First-principles data

transition-state theory on HSE06-D3(BJ)//r2SCAN+rVV10 gives tricarbonyl(trimethylenemethane)ruthenium adsorbed on a full inhibitor layer of (dimethylamino)trimethylsilane (bound by SiMe3(NMe2) + H* → SiC3H9* + C2H7N; 2.7 per nm²) on amorphous MoO$_{3}$ with 4.1 × 10¹⁴ OH/cm² (model of Mo native oxide) (1.46 nm² surface unit cell, gas-phase pressure of 10 Pa) (remark: not checked against measurements; one patch of a glass that a learned potential made; with estimated vibrations) a log10(equilibrium coverage) of the molecularly adsorbed species at 250 °C, as a fraction of sites and with reactions neglected of -9.5.